With r²SCAN, we obtain for FePdSi in P-62m an E_form of -0.35 eV/atom.
Calculations on GeMn3O8 in C2/m with HSE06 yield an E_form of -1.64 eV/atom.
Calculations on BiLiSc in F-43m with r²SCAN yield an E_form of -0.36 eV/atom.
With HSE06, we obtain for Be4S3Se in I-42m an E_form of -1.12 eV/atom.
Calculations on S5Sn4 in P213 with r²SCAN+rVV10 yield an E_form of -0.42 eV/atom.
With r²SCAN, we obtain for La2MnPbS5 in I4/mcm an E_form of -1.70 eV/atom.
With r²SCAN, we obtain for KCuAl2Te4 in C2/c an E_form of -0.61 eV/atom.
With r²SCAN, we obtain for calcite lutetium borate an E_form of -3.31 eV/atom.
With r²SCAN+rVV10, we obtain for Pb3SbTe2 in P-3m1 an E_form of -0.26 eV/atom.
With r²SCAN, we obtain for BaCsSb in P4/nmm an E_form of -0.98 eV/atom.
Calculations on Co4Mn19Se14 in P-4m2 with r²SCAN yield an E_form of -0.70 eV/atom.
Calculations on germanium diselenide in C2/c with HSE06+D3 yield an E_form of -0.26 eV/atom. Experiment gives GeSe2 (phase not stated) a formation enthalpy of -93.2 kJ/mol (single crystal, 298.15 K, mean of two discrepant calorimetric methods, uncertainty 12 kJ/mol, fluorine combustion).
Calculations on zinc-blende GeSi with r²SCAN yield an E_form of 0.01 eV/atom.
With PBEsol, we obtain for N4Sr2Y3 in R-3m an E_form of -1.40 eV/atom.
Calculations on I6PtTl2 in P21/c with r²SCAN+rVV10 yield an E_form of -0.45 eV/atom.
Calculations on CaKO6Ta2 in Pmn21 with r²SCAN yield an E_form of -3.02 eV/atom.
Calculations on GeSbTe in P-3m1 with r²SCAN+rVV10 yield an E_form of -0.02 eV/atom.
Calculations on AlF6MgNO in Imma with HSE06+D3 yield an E_form of -2.69 eV/atom.
Calculations on AgBiO2 in Aem2 with optB86b-vdW yield an E_form of -0.85 eV/atom.
With r²SCAN, we obtain for PS2Sc3 in Immm an E_form of -2.02 eV/atom.
Calculations on BiAuO2 in P212121 with r²SCAN yield an E_form of -0.80 eV/atom.
Calculations on tantalum carbide in R-3m with r²SCAN yield an E_form of -0.53 eV/atom. Measurements on TaC (Fm-3m) find a formation enthalpy of -34.1 kcal/mol (298.15 K).
With r²SCAN, we obtain for CuLi2Sb in P63/mmc an E_form of -0.48 eV/atom.
With r²SCAN, we obtain for LaSeS in Pnma an E_form of -2.09 eV/atom.